First-principles data

DFT-r2SCAN predicts that orthorhombic Mn2Pb (Cmcm) has a largest site-resolved magnetic moment of 4.19 μ_B, a saturation magnetization of 0.00 T, an absolute value of the spin polarization at EF of 0.00 % and a ferromagnetic stabilization energy relative to the lowest competing magnetic order of -83 meV per magnetic atom.
PBEsol+DMFT at 600 K predicts that BiCrTeO6 (P-31c) has a magnetic-ion contribution to the states at the poorer edge of the DMFT gap (0 if there is no gap or a wide band sets it) of 50 %.
DFT-r2SCAN gives triclinic Ca4NiCo3Si8O24 (P1) an incompressibility of 121 GPa.
r2SCAN+DMFT at 600 K with a fixed double counting gives inverse Heusler Fe2NiSi a magnetic-ion contribution to the states at the poorer edge of the DMFT gap (0 if there is no gap or a wide band sets it) of 0.00 %.
r2SCAN+rVV10 gives orthorhombic BaPtAs2 (Cmcm) an average volume per atom of 23.2 Å^3/atom.
DFT-r2SCAN predicts that monoclinic Fe3Ga4 (C2/m) has a ΔHf of -0.11 eV/atom.
r2SCAN+rVV10 gives tetragonal AgIn2SbTe2 (I-4m2) an incompressibility of 45 GPa.
DFT-r2SCAN predicts that monoclinic Cu2CdSiTeS3 (Cm) has a volumetric mass density of 4.83 g cm⁻³, a formation energy with respect to competing phases of 58 meV per atom and a cohesive energy per atom of 3.58 eV/atom.
DFT-HSE06 gives orthorhombic Na5GaF8 (Cmmm) a computed Eg of 8.02 eV.
diffusion Monte Carlo on cohesion (with LDA's fixed nodes, against r2SCAN) gives triclinic Mg4ZrN4 (P-1) a DMC correction to E_coh of -0.11 eV/atom.
DFT-r2SCAN gives tetragonal CaNi2SnAs (I4mm) a volumetric mass density of 6.42 g cm⁻³, a formation energy with respect to competing phases of 92 meV per atom, a cohesive energy per atom of 4.05 eV/atom and a Fermi-level density of states of 0.60 per eV per atom.
r2SCAN+rVV10 predicts that rhombohedral CdGaSbTe (R3m) has a net spin moment of 0.00 Bohr magnetons per atom.